intermetallic BaLa2Zn3 (P4/mmm) was studied in r2SCAN+SOC (remark: doubtful: it includes the strain energy of another functional's geometry), where its energy of formation equals -0.3 eV/atom.